First-principles data

At the PW91 level, B2 TiZn in Pm-3m shows a mean atomic volume of 15.5 Å^3/atom.
According to PET-MAD-S 1.6 (machine-learned potential), trigonal ordered Hg$_{0.25}$Zn$_{0.75}$Te in P3m1, No. 156 ((11-20) biaxial strain, ε = -1.5%) has a mean atomic volume of 29.7 Å^3/atom.
At the PET-MAD-S 1.6 (machine-learned potential) level, trigonal tin monocarbide in P3m1, No. 156 shows a mean atomic volume of 16.1 Å^3/atom.
At the DFT-PBEsol level, monoclinic ordered In$_{0.8}$Al$_{0.2}$P in Cm, No. 8 shows a mean atomic volume of 24.3 Å^3/atom.
At the DFT-PBE level, tetragonal Mn$_6$FePtN$_2$ in P4/mmm, No. 123 (remark: doubtful) shows a mean atomic volume of 11.4 Å^3/atom.
According to rigid-ion Morse (force field), SnSi2O6 in C2 has a mean atomic volume of 14.8 Å^3/atom.
According to DFT-PBEsol, orthorhombic indium gallium aluminum antimonide InGaAl2Sb4 in Pmm2, no. 25 (at 1 gigapascals) has a mean atomic volume of 29.8 Å^3/atom.
At the PET-OMat-S (machine-learned potential) level, tetragonal LuAg$_2$ in I4/mmm, No. 139 shows a mean atomic volume of 20.5 Å^3/atom.
According to PBE+U, monoclinic Au$_2$MnSiO$_4$ in Pc, No. 7 has a mean atomic volume of 15.7 Å^3/atom.
According to DFT-PBE, In4SbBi3 in I4mm has a mean atomic volume of 31.0 Å^3/atom.
According to MACE-MPA-0 (machine-learned potential), cubic Li$_3$Ga in Fm-3m, No. 225 (uniaxial strain ε = -0.5% along [111]) has a mean atomic volume of 16.2 Å^3/atom.
According to Tersoff (force field), rhombohedral ordered Ge$_{0.9}$Si$_{0.1}$ in R3m, No. 160 has a mean atomic volume of 22.3 Å^3/atom.